Computed values

r²SCAN+rVV10 run on α-cristobalite SiO2(101) slab bearing 4.9 single silanols (≡Si-OH) per square nanometer of surface, band of the Si-O stretch of OH bonded to Si (mixed with the motion of the slab's own bonds; one mode per cell) at the reacting site after the step O-Hf(OMe)3* + H2S → O-Hf(OMe)2(SH)* + MeOH (earlier: Hf(OMe)4 monomer binds at O-H and loses OMe as MeOH), 1.6 nm² cell (remark: not checked against measurements; the product may have lower forms) finished: absolute IR intensity A per cell (E-field perpendicular to the surface) = 24 km/mol